DFT results

Nb2FeC (space group P63/mmc), compare: mixture by BEEF-vdW → BEEF-vdW formation energy -0.162 eV per atom, BEEF-vdW ensemble standard deviation of the formation energy 0.119 eV per atom, ensemble uncertainty of the reaction energy for formation from the competing phases 33 meV/atom, proportion of ensemble members predicting it to be more stable than the competing-phase mixture 0.0 %
Ag2AuCl4 (space group Cmmm) by r2SCAN+rVV10 → calculated band-gap energy 0.00 eV
LiRhSe2 (space group Pnnm) by r2SCAN+rVV10 → magnetic moment per atom 0.00 μ_B/atom
CoNi3Ge3Sb (space group Pm) by DFT-r2SCAN → K0 139 GPa